DFT results

| crystal | symmetry | case | theory | remark | static dielectric constant ε0 | experiment |
|---|---|---|---|---|---|---|
| AgRb2AsF6 | Fm-3m | - | r2SCAN+D3(BJ)-ATM | - | 17.1 | - |
| AlZnNO | Pmc21 | - | PBEsol | - | 9.6 | - |
| ordered K2Si0.5Ge0.5P2 | I222 | uniaxial strain ε = -1% along [001] | PBEsol | - | 10.8 | - |
| ordered Mg0.5Zn0.5Te | Pmc21 | +2.4% biaxial strain parallel to (100) | r2SCAN | - | 9.1 | - |
| TeO2 | C2 | +3% biaxial strain parallel to (100) | r2SCAN | - | 17.8 | unstrained TeO2 (P41212): static permittivity = 23.4 (single crystal, 298 K) |
| AuNaF2 | R-3m | - | r2SCAN | - | 5.2 | - |
| CsCl | P63/mmc | - | r2SCAN | - | 5.5 | CsCl (Pm-3m): static permittivity = 7.2 (infrared reflectivity oscillator fit) |
| YSi2TaO8 | I-4m2 | - | PBEsol | - | 12.7 | - |
| Li2SiS3 | Cmc21 | at a pressure of 6 GPa | r2SCAN | - | 6.3 | - |
| Mg4TaNbN6 | C2 | - | r2SCAN | - | 26.2 | - |
| Ca4AsP11 | P1 | +2% biaxial strain in the (100) plane | PBEsol | doubtful | 23.0 | - |
| In2CdSiO6 | R-3 | - | r2SCAN | - | 14.3 | - |
| gittinsite (ZrCaSi2O7) | - | - | r2SCAN | - | 11.1 | - |
| MgCu2HfTe4 | I-42m | - | PBEsol | doubtful | 12.4 | - |
| KHCl2 | R-3m | constrained to the TlHCl2 lattice | PBEsol | - | 8.3 | - |
| ordered NaCd0.5Zn1.5Al0.5Ga0.5O4 | P1 | - | PBEsol | - | 7.9 | - |
| NaCl-type CaTe | - | at a pressure of 1.5 GPa | PBEsol | - | 11.9 | - |
| ordered Ga0.2Sc0.8N | Imm2 | - | r2SCAN | - | 12.1 | - |
| Hf2ZrTiO8 | Cmm2 | -2.4% biaxial strain in the (001) plane | PBEsol | - | 57.6 | - |
| Hf2N2Se | P63/mmc | - | PBEsol | - | 21.3 | - |
| RbNaZnS2 | C2/c | - | PBEsol | - | 10.3 | - |
| Ga4Se3S5 | P1 | - | PBEsol | doubtful | 12.7 | - |
| ordered Sc0.25Ga0.5Al0.25N | Amm2 | - | PBEsol | - | 11.0 | - |
| Tl2KBr3 | Immm | - | r2SCAN | - | 12.4 | - |